Calculated properties

1. amorphous HfO2 on amorphous In2O3, In atom (bonded to 5 O at 2.06 to 2.19 Å; 3.3 Å from the defect's centre; 1.3 Å into the amorphous In2O3 from the interface) at an O vacancy with 2 La in place of 2 Hf beside it (charge 0; 1.6 Å into the amorphous HfO2 from the interface) in a stack: HSE06 (remark: one small model of the interface; includes a wider rearrangement of the stack) intrinsic-atomic-orbital (IAO) charge of In (ground state) 1.20 e